[r²SCAN] CoFeScTa in #99, neutral scandium vacancy (VSc), 32-atom cell, from the pure elements (remark: doubtful: it includes the strain energy of another functional's geometry): energy of formation = 3.63 eV